DFT results

Crystal	Symmetry	Method	Remark	Energy of mixing from PdCu4In and NiCu4In in the P6/mmm structure [meV/atom]
NiPdCu8In2	Immm	DFT-r2SCAN	doubtful: the cell and its end members may not have kept one structure	1.862